Calculated properties

HSE06 predicts that Tb on Sr's site in SrZn2As2 [P-3m1] (remark: 4f levels left out) has a transition level ε(+/0) measured from the VBM of 1.14 eV and a transition level ε(+/0) measured down from the CBM of 0.00 eV.

r²SCAN predicts that the (001) facet of Ga2 Ir1 Rh1 Sr1 [I-4m2, No. 119] (top layer half a layer of Sr, then Ga) has a vacuum work function of 2.09 eV.

r²SCAN+U predicts that the (311) surface of spinel CdFe2O4 [Fd-3m] (ending in half a plane of O over Fe, from the bulk band edges) has an E_vac − E_CBM of 4.19 eV.

r²SCAN with HSE06 band edges predicts that Cd vacancy in MgCdSi2P4 [I-4] has a no. of unpaired e⁻ (charge -1) of 1 and a no. of unpaired e⁻ (charge -2) of 0.00.

r²SCAN+rVV10 gives Cd3 Cl8 Ge1 [R-3m, No. 166] an average volume per atom of 24.9 Å3/atom.

r²SCAN with HSE06 band edges predicts that an O monovacancy (V_O) in tungstic oxide (WO3) [Pbcm, No. 57] (4d site at (0.5, 0.74, 0.25), at the chemical potential limit giving the lowest defect formation energy) (remark: further charges may be stable; The perfect crystal gains by a distortion that a defect or a carrier set off in another calculation, so it is probably unstable at 0 K, and these numbers are for the undistorted form) has an energy of defect formation with the Fermi level at the gap centre of -0.99 eV.

r²SCAN with HSE06 band edges gives O-site Cl (Cl_O) in Lu2 O6 W1 [P212121, No. 19] (4a site (0.18, 0.64, 0.82), most favorable growth conditions for the defect) an energy of defect formation with the Fermi level at the gap centre of 0.36 eV.

r²SCAN with HSE06 band edges gives Tm-site Eu (Eu_Tm) in double perovskite Ba2TmNbO6 (remark: 4f levels left out) a transition level ε(2+/+) measured from the VBM of 0.72 eV, a transition level ε(2+/+) measured down from the CBM of 3.78 eV, a transition level ε(+/0) measured from the VBM of 1.17 eV, a transition level ε(+/0) measured down from the CBM of 3.33 eV, a transition level ε(0/-) measured from the VBM of 3.46 eV and a transition level ε(0/-) measured down from the CBM of 1.04 eV.

r²SCAN+rVV10 with HSE06 band edges predicts that Se-site N (N_Se) in 3R-molybdenum diselenide [R3m, No. 160] (site at 0 0 0.25, multiplicity 3, Wyckoff letter a) has a no. of unpaired e⁻ (charge 0) of 1 and a no. of unpaired e⁻ (charge -1) of 0.00.

r²SCAN with HSE06 band edges predicts that P-site O (O_P) in Ag3 P6 Si3 Sn2 [I-43m, No. 217] (Δμ at the growth limit of lowest defect ΔH_f) has a defect formation energy ΔH_D,q (q = -1, E_F = E_V) of 2.54 eV.

r²SCAN with HSE06 band edges predicts that Hg-site La (La_Hg) in Cd2 Hg1 O3 [R-3m, No. 166] (remark: further charges may be stable) has a transition level ε(+/0) measured from the VBM of 1.30 eV and a transition level ε(+/0) measured down from the CBM of 0.02 eV.

DD-RSH-CAM gives Ge-site Sb (Sb_Ge) in magnesium germanium phosphide (MgGeP2) [I-42d, No. 122] a transition level ε(+/0) measured from the VBM of 1.91 eV, a transition level ε(+/0) measured down from the CBM of 0.32 eV, a transition level ε(0/-) measured from the VBM of 2.04 eV and a transition level ε(0/-) measured down from the CBM of 0.19 eV.

r²SCAN+U predicts that the (110) surface of BaLa2Cr2TiO9 [Cmmm] (ending in CrO2 over La and, on the other side, ending in BaO over CrO2) has a mean specific surface energy of 1.56 J m-2, an energy of the lowest unoccupied surface state below the CBM of 0.45 eV and a mean tensile surface stress τ (in-plane average) of 0.7 N/m.

r²SCAN gives the random-alloy phase of Hf2.25Ti0.75Ni20B6 [Fm-3m, No. 225] a mean Hf–Ni NN distance of 2.54 Å, a mean Hf–B NN distance of 2.82 Å, a mean Ti–Ni NN distance of 2.48 Å and a mean Ti–B NN distance of 2.82 Å.

HSE06 predicts that Al on Ga's site next to a vacancy of Zn in InGaZnO4 [P2/m] (an ordered alloy) (remark: Al_Ga–v_Zn can rearrange into a lower defect; shallow levels aren't counted) has a lowest stable charge state q_min of -2 e.

r²SCAN predicts that the (111) surface of Heusler ScCu2In [Fm-3m] (ending in Sc over Cu and, on the other side, ending in Cu over In) has a mean specific surface energy of 1.54 J m-2 and a mean tensile surface stress τ (in-plane average) of 1.9 N/m.